DFT results

1. theta-Al2O3 (C2/m, no. 12), N substituting for O paired with Si substituting for Al, charge +1, spin 1/2, on the Al site with 4 O at a mean 1.77 Å and the O site with 3 Al at a mean 1.79 Å, about C1 symmetry, nucleus: Al with 3 O at 1.74 to 1.78 Å and 1 N at 1.86 Å, 1.86 Å from the atom with the most spin: HSE06 quadrupole coupling eQVzz/h of ²⁷Al 6.97 MHz, field-gradient asymmetry η 0.56, net spin on the atom (in its Voronoi cell) 0.001 electrons, net s spin on the atom (in its PAW sphere) -0.003 electrons, net p spin on the atom (in its PAW sphere) -0.005 electrons, net d spin on the atom (in its PAW sphere) 0.003 electrons
2. wurtzite AlN (P63mc, no. 186), Ge substituting for Al paired with Li substituting for Al, charge 0, spin 1/2, about Cs symmetry, nucleus: Al with 4 N at 1.87 to 1.91 Å, 1.89 Å from the atom with the most spin, mean of 2 alike: HSE06 quadrupole coupling eQVzz/h of ²⁷Al 5.47 MHz, field-gradient asymmetry η 0.39, net spin on the atom (in its Voronoi cell) -0.003 electrons, net s spin on the atom (in its PAW sphere) -0.003 electrons, net p spin on the atom (in its PAW sphere) -0.005 electrons, net d spin on the atom (in its PAW sphere) 0.003 electrons